Formula; Space group; Method; Remark; Result
Li7Co2F11; P-1; r²SCAN+rVV10; the magnetic order is undecided; "largest atomic moment 2.57 μB; magnetisation 0.37 T; lead of parallel spins over the best other order 0.0 meV per magnetic atom"
CsAuI2Cl; I4/mmm, no. 139; r2SCAN; -; "density 5.29 g/cm³; energy above competing phases 4 meV/atom; cohesive energy 2.56 eV/atom"